tetragonal VRb₂Cl₄Br₂(101) surface [I4/mmm], 11.5 Å slab | DFT-r2SCAN | surface energy σ 0.04 J/m²
KTlO [C2/m], (010) surface, 7.2 Å film | DFT-r2SCAN | surface energy σ 0.31 J/m²
TiIrPdCu [F-43m], (110) surface, 4.3 Å film | r2SCAN+SOC (remark: doubtful: it includes the strain energy of another functional's geometry) | surface energy σ 1.98 J/m²
hexagonal Sc₂AsTe(11-20) surface [P6₃/mmc], 5.9 Å slab | HSE12 (remark: doubtful: it includes the strain energy of another functional's geometry) | surface energy σ 1.13 J/m²